Calculated properties

| compound | space group | case | method | remark | result |
|---|---|---|---|---|---|
| wurtzite AlN with Li on 12.5% of the cation sites and Si on 25% of the cation sites | - | stress-free, one quasi-random Al30Si12Li6N48 cell | LDA | not checked against measurements | cell parameter a 3.056 Å; cell parameter c 4.893 Å |
| the gas-phase dissociation SiMe(OMe)3⁺ → Si(OMe)3 + CH3⁺ | - | - | ωB97M-V//ωB97X-D3(BJ) | not checked against measurements | reaction energy for dissociation at 0 K 4.47 eV |
| LiCaPb | P-6m2 | r2SCAN structure | PBEsol | - | specific Sharvin conductance, (0001) plane 0.199 ×10¹⁵ S/m²; specific Sharvin conductance, (10-10) plane 0.213 ×10¹⁵ S/m²; specific Sharvin conductance, (11-20) plane 0.219 ×10¹⁵ S/m²; specific Sharvin conductance, (10-11) plane 0.216 ×10¹⁵ S/m² |
| Zn replacing one Sn atom in isolated 1L puckered SnS | - | - | HSE06 | such sites, shapes and spins missed their lab check | total spin moment, charge state -2 0.0 μB; shortest Zn–S bond length, charge state -2 2.31 Å; Bader charge on Zn (q = -2) 0.95 e |
| titanium trialuminide | #139 | stoichiometric, D0_22 structure | r2SCAN + transition-state theory with r2SCAN vibrations | this method missed its lab check on diffusion in compounds | in-plane (basal) diffusion activation energy Q of Ti at 300 °C (net atomic transport, not tracer) 4.36 eV; log10 of the mass-transport (not tracer) diffusion coefficient of Ti in cm²/s at 100 °C in the basal plane -58.8; log10 of the mass-transport (not tracer) diffusion coefficient of Ti in cm²/s at 300 °C in the basal plane -38.3; log10 of the mass-transport (not tracer) diffusion coefficient of Ti in cm²/s at 400 °C in the basal plane -32.6; in-plane (basal) D_0 for net mass transport of Ti, non-tracer 1 cm²/s; activation volume for Ti diffusion perpendicular to the c axis, net transport rather than tracer 0.97 atomic volumes |
| a-InGaZnO (In:Ga:Zn = 3:1:1) | - | O atom (bonded to 4 In; 3.22 Å from the defect) at an O vacancy (charge 0; the missing O was bonded to 1 In and 3 Zn; nearest metals In at 1.2 Å, Zn at 2.0 Å, Zn at 2.4 Å, Zn at 2.8 Å and Zn at 3.3 Å) | HSE06 on r2SCAN geometries | such values missed their lab check; a learned potential made the glass | nuclear quadrupole coupling constant C_Q of ¹⁷O -1.67 MHz |
| niobium trialuminide | #139 | off-stoichiometric, +0.2 at.% Al, Strukturbericht D0_22 | RPBE + dilute-defect thermodynamics | the same calculation in r2SCAN missed its lab check on diffusion in compounds; a lower path may exist | Q_eff for c-axis diffusion via divacancies at 300 °C, E_f + E_m 5.38 eV |
| reaction Ni(CH3NC(CH3)NCH2)* → Ni* + CH3NC(CH3)NCH2* on Ni-terminated δ-Ni2Si(100) (axes b < a < c) | - | - | rev-vdW-DF2 | this method puts whole depositions too far uphill | reaction energy for separately adsorbed reactants and products 0.02 eV |
| amorphous HfO2 with 6.7 OH/nm² | - | full inhibitor layer of iodoethane (bound by EtI → C2H5* + I*), supercell area 1.19 nm², surface density 1.7 molecules per nm² | r2SCAN+rVV10 | this method missed its lab check on layers' densities and losses; one patch of a glass that a learned potential made | mean energy of reaction per molecule -1.33 eV; reaction energy of putting back the most weakly held molecule -1.31 eV |
| AlTiN2 | #141 | manganese substituting for aluminum (Mn_Al), chemically ordered alloy | PBEsol on r2SCAN geometries | - | magnetic moment on the Mn atom 2.69 μB |
| *CH2NCH → *CH2NC + *H on the Ni/Si-terminated NiSi(111) facet | - | - | rev-vdW-DF2 | - | carbon-hydrogen distance in the activated complex (bond being broken) 1.65 Å; TS imaginary mode frequency with a frozen slab (absolute value) 878 cm-1; net QTAIM charge on the adsorbate in the transition state -1.98 e; change in forward activation energy on including zero-point energy -0.15 eV |
| gas-phase reaction WBr6 + H2 → WHBr5 + HBr | - | - | CCSD(T)//ωB97M-V | not checked against measurements | enthalpy of activation, ΔH‡, at T = 298 K for a single step, with separated reactants as the zero of enthalpy 88.8 kJ mol⁻¹ |